DFT results

PBEsol predicts that TiTa2 [Cmcm] has a mass per unit volume of 13.19 g cm⁻³, an avg. NN distance r_NN of 2.814 Å, a unit cell dimension a of 3.274 Å, a unit-cell edge length b of 13.79 Å, a lattice constant c of 4.570 Å and a first-shell ⟨d⟩ at the Ta site of 2.897 Å. PBEsol gives ordered Ga0.5Al0.5N [R3m] (uniaxially strained by -0.5% along [1-100]) a unit cell dimension a of 3.130 Å, a lattice constant c of 15.39 Å, a mass per unit volume of 4.742 g cm⁻³, an avg. NN distance r_NN of 1.904 Å, a shortest N nearest-neighbour distance of 1.889 Å and a distance from N to its farthest first-shell neighbor of 1.958 Å.